Simulation summary

YRuGeSi [#11] / r2SCAN meta-GGA / bare intraband plasma frequency ħω_p 3.75 eV / smallest principal Drude plasma energy ħω_p 2.92 eV / ħω of the lowest plasmon 17.66 eV / αs (opaque sample) 52 % / VLT (10 nm film) 31 % / hyperbolic window width 0.00 eV
Y3Pd8Ag [#160] / r2SCAN meta-GGA / bare intraband plasma frequency ħω_p 3.30 eV / smallest principal Drude plasma energy ħω_p 3.07 eV / ħω of the lowest plasmon 9.15 eV / αs (opaque sample) 40 % / VLT (10 nm film) 21 % / hyperbolic window width 0.00 eV
MgRh2In [#225] / r2SCAN meta-GGA / bare intraband plasma frequency ħω_p 5.59 eV / ħω of the lowest plasmon 14.55 eV / plasmonic quality factor −ε1/ε2 at 633 nm 0.12 / αs (opaque sample) 41 % / VLT (10 nm film) 29 % / average interband ε₂ between 800 and 2500 nm 18
MoNiRu2 [#123] / r2SCAN meta-GGA / bare intraband plasma frequency ħω_p 5.98 eV / smallest principal Drude plasma energy ħω_p 5.68 eV / ħω of the lowest plasmon 10.01 eV / plasmonic quality factor −ε1/ε2 at 633 nm 0.22 / αs (opaque sample) 28 % / VLT (10 nm film) 7 %
HfTaNb2C4 [#10] / r2SCAN meta-GGA / bare intraband plasma frequency ħω_p 5.97 eV / smallest principal Drude plasma energy ħω_p 5.69 eV / ħω of the lowest plasmon 22.68 eV / plasmonic quality factor −ε1/ε2 at 633 nm 0.30 / αs (opaque sample) 41 % / VLT (10 nm film) 48 %
La6Sb3AsS2 [#12] / r2SCAN+rVV10 / bare intraband plasma frequency ħω_p 3.36 eV / ħω of the lowest plasmon 1.01 eV / spectral width of the transmission window above the plasmon 0.00 eV / αs (opaque sample) 66 % / VLT (10 nm film) 48 % / hyperbolic window width 0.00 eV
MnPd2Zn [#139] / r2SCAN meta-GGA / bare intraband plasma frequency ħω_p 3.52 eV / smallest principal Drude plasma energy ħω_p 3.40 eV / plasmonic quality factor −ε1/ε2 at 633 nm 0.15 / αs (opaque sample) 38 % / VLT (10 nm film) 17 % / hyperbolic window width 0.00 eV
LaOs4As12 [#204] / r2SCAN meta-GGA / bare intraband plasma frequency ħω_p 2.00 eV / ħω of the lowest plasmon 18.33 eV / αs (opaque sample) 57 % / VLT (10 nm film) 25 % / average interband ε₂ between 800 and 2500 nm 4.1